Simulation summary

r²SCAN run on cubic PoY (space group Fm-3m) finished: shear modulus G = 15 GPa, modulus of elasticity = 42 GPa